First-principles data

* PtTe (P-3m1): r2SCAN+D4 shear modulus μ 19 GPa, Young's modulus E 51 GPa